Q: What does r²SCAN+rVV10 give for KIrTaO₆ (Imm2)?
A: The volume is 15 A^3/atom.